First-principles data

We ran HSE06 on SnCuPd<sub>2</sub> (space group P4/mmm, #123) (P = 6 GPa) and found that its lowest zone-centre optic mode frequency (negative when imaginary) is 113.4 1/cm.
When HgAgRbTe<sub>2</sub> (space group I-4m2, #119) is calculated with PET-OMAD-S (machine-learned potential), the lowest zone-centre optic mode frequency (negative when imaginary) is 24.83 1/cm.